Task: estimate the RPBE//rev-vdW-DF2 result for TiHCl(a) → TiCl(a) + H(a) on TiN(100)-N/Ti (remark: this method puts whole depositions too far uphill).
Answer: reaction energy (each species adsorbed separately) 1.27 eV